With r²SCAN, we obtain for nitrogen vacancy near the SiO2/GaN(1-100) interface (0.5 Å into the GaN from interface 1, total charge +1, reaction: the N vacancy + H2 → 2 H on its cations) (remark: one path at one site in one model; not checked against measurements) a reverse barrier of 1.84 eV.
Calculations on a Si dangling bond (backed by one Ge, one O and one Si) near the interface of HfO2/SiO2 on Si0.75Ge0.25(001) strained to Si (0.6 Å into the Si0.75Ge0.25 from interface 1, the upper (001) face of Si0.75Ge0.25 against SiO2, total charge 0, reaction: Si• + NH3 → Si-NH2 + H) with r²SCAN (remark: one path at one site in one model; the bonds that change differ from those named; the released atom ends up bonded, not free; the products have a lower arrangement; not checked against measurements) yield a reverse barrier of 0.24 eV.
With HISS, we obtain for a regular N atom near the interface of nitrided SiO2 on the polar faces of 4H-SiC (1.1 Å into the amorphous SiO2 from interface 1, the Si face, (0001), of 4H-SiC against nitrided SiO2, total charge +1, reaction: H in a bond of the channel → H on the interface's N) (remark: one path at one site in one model; the products have a lower arrangement; not checked against measurements) a reverse barrier of 1.40 eV and a reaction energy of -0.83 eV.
Calculations on the etch step *GaCl + HCl(g) → *GaCl-Cl + H (on 1 N) (HCl splitting its H-Cl bond) on GaN(0001), with three Cl for every four top Ga atoms (at a site where one N atom starts bonded to Ga at 1.93, Ga at 1.94, Ga at 1.95, Ga at 1.98 Å, 1.05 nm² cell) with rev-vdW-DF2//r2SCAN+rVV10 (remark: not checked against measurements; a higher saddle may lie on the way; a lower path may exist; the polar slab has an unscreened field; the saddle covers only a later part of the step; the saddle covers only part of the step) yield a reverse barrier of 0.98 eV.
Calculations on a twofold-coordinated N with a dangling bond (bonded to two Si) near the Si3N4/Si(001) interface (4.1 Å into the amorphous Si3N4 from interface 2, total charge 0, reaction: N• + H2 → N-H + H) with RPBE (remark: one path at one site in one model; the H2 is bound to the site; the released atom ends up bonded, not free; a doubtful saddle; no saddle lies above both ends; a carrier stays in the bands, so the reacting atoms have another charge; not checked against measurements) yield a reverse barrier of 0.82 eV.
Calculations on the reaction Ga(CH3)3(g) + H* → Ga(CH3)2* + CH4(g) (exchange with a surface group; the molecule's C atom bonds to the surface group's H atom, and the rest of the molecule stays on the surface) at a surface Al atom on H-covered AlN(0001) (H on three top atoms in four, 1.00 nm² cell) with rev-vdW-DF2//r2SCAN+rVV10 (remark: not checked against measurements; other bonds change too; the product isn't quite the equation's) yield a reverse barrier from the adsorbed products of 1.22 eV.
With RPBE//r2SCAN+rVV10, we obtain for the etch step (*Si)3Si(OH) + HBr(g) → (*Si)3SiBr + H2O(g) (HBr replacing OH) on OH-terminated Si(111) (one OH per top-layer Si) (supercell cross-section 1.15 nm²) (remark: r2SCAN+rVV10 missed its lab check on barriers; a higher saddle may lie on the way; the saddle covers only a later part of the step; the saddle covers only part of the step) a reverse barrier from the adsorbed products of 0.55 eV.
With RPBE//r2SCAN+rVV10, we obtain for the reaction O-H* + HfCp(NMe2)3 → O-Hf(C5H5)(NMe2)2* + HNMe2 (first ligand exchange) on hydroxylated monoclinic HfO2(-111), with 2.3 terminal OH and 2.3 bridging OH per nm² (1.31 nm² cell) (remark: r2SCAN+rVV10 missed its lab check on barriers; a barrierless path may exist; a higher saddle may lie on the way; a lower path may exist; other bonds change too) a reverse barrier from the adsorbed products of 1.17 eV.
Calculations on the etch step (*NH)2(*O)SiF + HF(g) + HF(g) → (*NH)(*O)SiF2···*NH2 + HF(g) (HF adding across the Si-N back bond, with a second HF as the proton's relay; NH in place of two of the site's O neighbours) on α-cristobalite SiO2(101) with 4.9 single silanols per nm² (1.63 nm² cell) with ωB97M-V//r2SCAN+rVV10 (remark: r2SCAN+rVV10 missed its lab check on barriers; a higher saddle may lie on the way; the saddle covers only a later part of the step; the saddle covers only part of the step) yield a reverse barrier from the adsorbed products of 0.41 eV.
With HSE, we obtain for an O vacancy near the interface of amorphous HfO2 on amorphous InGaZn4O7 (1.8 Å into the amorphous HfO2 from interface 1, total charge 0, reaction: the O vacancy + H2 → 2 H on its cations) (remark: one path at one site in one model; may include a change elsewhere in the stack; not checked against measurements) a reverse barrier of 1.67 eV.
Calculations on an N dangling bond (backed by two Si and one Ga) near the interface of Si3N4 on the polar faces of GaN (1.3 Å into the amorphous Si3N4 from interface 1, the Ga face, (0001), of GaN against Si3N4, total charge 0, reaction: N• + H2 → N-H + H) with RPBE (remark: one path at one site in one model; the H2 is bound to the site; the released atom ends up bonded, not free; a doubtful saddle; no saddle lies above both ends; not checked against measurements) yield a reverse barrier of 0.44 eV.
With HSE06-D3(BJ)//r2SCAN+rVV10, we obtain for the etch step *Ga + *AsH2 + HCl(g) → *Ga-Cl + AsH3(g) (HCl turning AsH2 into AsH3; once the site has reacted with 1 HCl) on GaAs(110), with one OH on each top Ga and one H on each top As (1.35 nm^2 surface supercell) (remark: not checked against measurements; a barrierless path may exist; a higher saddle may lie on the way; a lower path may exist; a surface atom is also pulled from its site; the saddle covers only a later part of the step; the saddle covers only part of the step; the surface is metastable, as it has a lower form) a reverse barrier from the adsorbed products of 0.09 eV.